We ran r²SCAN+D3(BJ) on PtSn2NbTe8 [P2/m, No. 10] and found that its electronic density of states near the Fermi level (within about 0.4 eV) is 0.506 states/eV per atom.

We ran DFT-PBEsol on La2CaGeO6 [R-3, No. 148] and found that its calculated minimum direct band gap is 4.517 eV.

We ran DFT-PBEsol on Ag3RbF6 [Cmmm, No. 65] and found that its ΔH_f is -1.4 eV atom⁻¹.

We ran PBEsol+DMFT on Cu2SrO3 [Cmmm, No. 65] (+1.5% [001] uniaxial strain) and found that its calculated E_g is 1.2 eV.